Calculated properties

MgAl2SiO6 in R-3 was studied in r2SCAN+D3(BJ), where its electron effective mass equals 0.40 electron masses.

Within HSE06 hybrid DFT, In2AlGaP2Sb2 in Cm (-2.4% (010) biaxial strain) is found to have a theoretical smallest direct gap of 1.346 eV, an energy relative to the unstrained cell of 12.87 meV/atom and a mean in-plane stress, positive in tension of -3.216 GPa.

Within HSE06 hybrid DFT, BaSrZnB2O6 in Cm is found to have a theoretical band gap of 5.53 eV.

Within HISS, CaAuZn2Si in I4mm (uniaxial strain ε = -2.4% along [100]) (remark: without LO-TO splitting) is found to have a highest zone-center phonon of 340 cm⁻¹.

ordered Ba1.5Ca0.5Mg in P4/mmm was studied in PET-OMAD-S (machine-learned potential), where its shear modulus (Hill average) equals 8.67 GPa, its Young's modulus (Hill average) equals 21.61 GPa, its elastic constant C11 equals 23.85 GPa, its elastic constant C12 equals 9.00 GPa, its elastic constant C13 equals 11.82 GPa and its elastic constant C33 equals 15.98 GPa.

fluorite-type CoSi2 in Fm-3m (+2% (111) biaxial strain) was studied in CHGNet 0.3.0 (machine-learned potential), where its energy relative to the unstrained cell equals 4.459 meV/atom and its mean in-plane stress, positive in tension equals 2.999 GPa.

Within r2SCAN meta-GGA, Ru2NiAl3 in P-3m1 (+4.5% (0001) biaxial strain) is found to have a density of states within about 0.2 eV of the Fermi level of 0.235 states/eV per atom, an energy relative to the unstrained cell of 64.42 meV/atom and a mean in-plane stress, positive in tension of 16.74 GPa.

Cs4Sr4AsPBi2 in I4mm was studied in DFT (PBEsol), where its formation energy equals -0.75 eV per atom.